DFT results

zinc-blende SiGe [F-43m], interstitial vanadium (V, which isn't a vacancy), an ordered alloy, charge 0, spin 1/2, about C3v symmetry by PBEsol on HSE06 geometries (remark: the ground state is unsure) → net spin on all the Ge atoms 0.22 electrons, net spin on all the Si atoms 0.08 electrons, net spin on all the V atoms 0.70 electrons
rutile germanium dioxide, silicon–vacancy complex (Si$_{Ge}$–Vac$_{Ge}$), net charge -2, spin quantum number 1, approx. C1 local symmetry by r²SCAN on HSE06 geometries → net spin on all the Ge atoms -0.04 electrons, net spin on all the O atoms 2.04 electrons, net spin on all the Si atoms -0.01 electrons
hexagonal La2O3 [P-3m1], Ge on La's site next to interstitial O, charge 0, spin 1/2, about C1 symmetry by HSE06 (remark: this charge is never the stable one) → net spin on all the Ge atoms 0.00 electrons, net spin on all the La atoms 0.00 electrons, net spin on all the O atoms 1.01 electrons
cubic yttrium oxide, germanium–nitrogen complex (Ge$_{Y}$–N$_{O}$), q = -1, S = 1/2, 6-fold coordinated Y site with a mean O–Y distance of 2.28 Å, approximate C1 symmetry by DD-PBE0 on HSE06 geometries (remark: this charge is never the stable one) → net spin on all the Ge atoms 0.47 electrons, net spin on all the N atoms 0.16 electrons, net spin on all the O atoms 0.33 electrons, net spin on all the Y atoms 0.04 electrons